Computed values

triclinic Bi2Sb4Se4Te5 in P1, neutral Te monovacancy (site 2 of 5), relative to the pure elements, supercell of 30 atoms; HSE06+D3(BJ) (remark: doubtful: it includes the strain energy of another functional's geometry); energy of formation 2.1 eV